Ni2PAs (space group P-6m2, No. 187), (11-20) facet, 3.5 Å slab by DFT-PBEsol -> surface energy σ 0.82 J/m²
aluminum nitride, (11-20) facet, 4.7 Å slab by DFT-r2SCAN (remark: doubtful: it includes the strain energy of another functional's geometry) -> surface energy σ 2.58 J/m²